DFT results

formula & system & functional & remark & calculated mean energy of the Se p in-gap level relative to the valence band maximum [eV] & calculated lower edge of the Se p gap level relative to the VBM [eV] & calculated upper edge of the Se p gap level relative to the VBM [eV] & degree of filling of the selenium p level in the forbidden gap [%] & Se-atom weight of the Se p gap level [%] \\
\hline
4H-SiC (P63mc) with Se on 6.25% of the Si sites (3.0×10²¹ cm⁻³) & periodic array of neutral dopants, site beside 4 C (quasi-cubic), at the undoped r2SCAN lattice, site symmetry m, no spin-orbit coupling & TASK on r²SCAN geometries & not checked against measurements; another form is close in energy, and other methods may prefer it & 1.85 & 1.11 & 2.36 & 100 & 30 \\